First-principles data

monoclinic TaSn2S3Se3 (space group Cm) by MS2 => calculated band gap 0.00 eV
Ti4WCo3 (space group P4/mmm), (110) surface, 6.4 Å film by HSE06 => calculated band gap 0.00 eV
tetragonal ordered GaP0.5Sb0.5 (space group I-42d), (110) surface, film thickness 16.3 Å by HSE06 => calculated band gap 1.41 eV
orthorhombic Ta4Ga2N (space group Pbam), (100) surface, film thickness 10.8 Å by PBEsol => calculated band gap 0.00 eV
monoclinic NbCl3Br (space group C2/m) by LDA => calculated band gap 0.93 eV
tetragonal HfZrN2O (space group I4mm) by r²SCAN => calculated band gap 2.17 eV
tetragonal Zr3Au2In (space group P4/mmm) by HSE06 => calculated band gap 0.00 eV
Ag2AlTe3 (space group Cc), (010) surface, 6.6 Å film by HSE06 => calculated band gap 0.00 eV
hexagonal TaCrP (space group P-62m) by HSE06 => calculated band gap 0.00 eV
BaGa2Al4, slab cut parallel to the (110) plane, thickness ≈ 9 Å, indices referred to the ordered cell by WC => calculated band gap 0.00 eV
Ru4Co, (0001) film, about 11 Å thick ({111} on the underlying cubic axes), with Fe for the outermost Ru by PBEsol => calculated band gap 0.00 eV
cubic NbSi (space group P2_13) by PBEsol => calculated band gap 0.00 eV